Formula	Space group	System	Functional	Result
Ti₃NbMn₆Al₂	P3m1	element: Al, hole: whole	r2SCAN, with a whole hole	X-ray absorption cross section at the first maximum of the aluminum K edge in the full-core-hole approximation 0.078 Mb
Bi₈Ni₁₂O₃₇	P23	(110)-oriented surface	DFT (r2SCAN)	surface energy σ 0.81 J/m2